Simulation summary

At the GAM level, the scandium bismuth telluride Sc5Bi4Te in Immm (on the lattice of Sc5Bi4Se) shows a density of states within about 0.2 eV of the Fermi level of 0.338 states/eV per atom. According to DFT-PBEsol, B1 yttrium monoselenide (at 4.5 GPa) has a density of states within about 0.2 eV of the Fermi level of 0.462 states/eV per atom and a mean Fermi velocity of 8.936 10⁵ m/s.